DFT-LDA predicts that hexagonal MoWSe2Te2 in No. 187 (biaxial ε∥ = -0.5%, (0001) plane) (remark: doubtful) has a CBM effective mass of 0.49 m0.
vdW-DF-C09 gives ReO3-type WO3 (-3% [110] uniaxial strain, lateral dimensions fixed) (remark: doubtful) a hole conductivity effective mass (directional harmonic mean) of 1.610 m0.
r2SCAN+SOC gives trigonal Sn5SiGe6 in No. 157 a volume per atom of 27.3 Å³ per atom.
GGA-PBEsol predicts that hexagonal Nb2SeS in No. 187 has a crystallographic density Dx of 7.621 g cm⁻³, an average nearest-neighbor distance ⟨dNN⟩ of 2.523 Å, an a of 3.311 Å, a lattice parameter c of 6.811 Å and a mean Nb-site bond distance (CN = 6) of 2.562 Å.
GGA-PBEsol predicts that trigonal Ga3Sb2As in No. 156 (remark: doubtful) has an average DOS within approximately ±0.2 eV of the Fermi level of 0.034 states/eV per atom.
GGA-PBEsol gives trigonal HfTiCrN3 in No. 156 (biaxial ε∥ = +2%, (0001) plane) an average DOS within approximately ±0.2 eV of the Fermi level of 0.424 states/eV per atom, a spin polarisation of the electronic states near the Fermi level of 1.85 % and a largest single-site spin moment (m_max) of 1.741 μB.
MACE-MPA-0 (machine-learned potential) gives La2ScAlO6 in P4/mmm a lowest zone-center optical phonon frequency (negative if imaginary) of -94.89 cm-1.
DFT-LDA predicts that In2SeS in P-3m1 has a calculated lowest direct band-gap energy E_dir of 0.342 eV.
r²SCAN gives CsLiTe2 in P63/mmc (at 1.5 GPa) a lowest zone-center optical phonon frequency (negative if imaginary) of -40.97 cm-1.
GFN1-xTB (tight binding) predicts that In6P5As in C222 (-1.6% biaxial strain in the (001) plane) has a volume per atom of 26.5 Å³ per atom.
GGA-PBE predicts that rhombohedral Al2AsSb in No. 160 (+3% [11-20] uniaxial strain, lateral dimensions fixed) has an average nearest-neighbor distance ⟨dNN⟩ of 2.554 Å, a shortest Al–X distance (X in the first shell) of 2.500 Å and a distance from Al to its farthest first-shell neighbor of 2.704 Å.
GFN1-xTB (tight binding) predicts that W7Mo in C2/m has a volume per atom of 17.2 Å³ per atom.